Calculated properties

Task: estimate the rev-vdW-DF2 result for the band of the bend of OH bonded to Hf and Si (mixed with the Si-O stretch of O bonded to Hf and Si; one mode per cell) at the reacting site after the step O-H* + O-Hf(OH)3* → (O)2Hf(OH)2* + H2O (earlier: HfCl4 binds at O-H and loses Cl as HCl, then H2O replaces the grafted group's Cl with OH, releasing HCl (three times)) on amorphous SiO2 slab bearing 4.1 OH per square nanometer of surface (1.5 nm² cell) (remark: not checked against measurements; one small patch, and a learned potential made the glass; the product may have lower forms).
Answer: out-of-plane IR intensity per cell 15 km/mol